Computed values

transition-state theory on optB88-vdW//r2SCAN+rVV10 predicts that tetrakis(dimethylamido)hafnium adsorbed on aminated m-HfO2(001) with 3.8 bridging NH2/nm² and 3.8 bridging OH/nm² (A = 1.06 nm², P = 10 Pa) (remark: not checked against measurements; crowded by its periodic images; the slab has a lower form) has a log10 of the equilibrium fractional coverage by the intact molecule, ignoring reactions (250 °C) of -8.0.